Simulation summary

Formula	Symmetry	Functional	Formation energy [eV/atom]	lab value
orthorhombic chromium cobalt boride (CrCoB2)	Pmmn	DFT-PBE	-0.46	-
Rb6Tl8O6Te	R-3	r²SCAN+rVV10	-0.82	-
CaCuF4	I4/mcm	r²SCAN+rVV10	-3.09	-
tetragonal potassium gadolinium fluoride (K2GdF5)	I4mm	r²SCAN+rVV10	-3.47	-
orthorhombic iron osmium boride (FeOsB4)	Pmn2_1	DFT-r2SCAN	-0.09	-
Tl2LuInTe4	I-42m	DFT-HSE06	-0.73	-
rhombohedral CrRuBr3Cl3	R3	r²SCAN+U	-0.89	-
rhombohedral Sb2Te2Se	R-3m	r²SCAN+D4	-0.15	-
Hf3SbN	Cmcm	r²SCAN+rVV10	-1.11	-
trigonal calcium beryllium cadmium arsenide (CaBe4CdAs4)	P-3m1	DFT-HSE06	-0.42	-
LaTaRu4Ge3	I4mm	DFT-r2SCAN	-0.61	-
tetragonal CsKTlGa2 intermetallic	I4/mmm	DFT-r2SCAN	-0.19	-
orthorhombic yttrium iridium germanide (YIrGe)	Pnma	DFT-r2SCAN	-1.02	-
rhombohedral cadmium gallium aluminum sulfide (Cd4Ga3Al5S16)	R-3m	r²SCANh	-1.01	-
Mg(OH)2·H2O	C2	r²SCAN+D3	-1.56	-
triclinic manganese iron oxide (MnFeO3)	P-1	r²SCAN+U+rVV10	-1.85	-
triclinic calcium manganese cobalt boride (CaMnCo3B4)	P-1	DFT-r2SCAN	-0.32	-
rhombohedral Zr2AuAl3 intermetallic	R-3m	DFT-r2SCAN	-0.68	-
rhombohedral AgSn2SbSe4	R-3m	HSEsol	-0.30	-
monoclinic RbCuBr3Cl	C2	r²SCAN+rVV10	-0.95	-
monoclinic palladium chromium oxide (Pd2CrO5)	C2/m	DFT-r2SCAN	-1.05	-
CoCuAl3	P3m1	DFT-PBE	-0.40	-
hexagonal ZrPtBe intermetallic	P-62m	DFT-r2SCAN	-0.91	-
orthorhombic NiB (nickel monoboride)	Pnma	DFT-PBE	-0.24	NiB (orthorhombic, Cmcm): formation enthalpy -46.4 kJ/mol (298 K)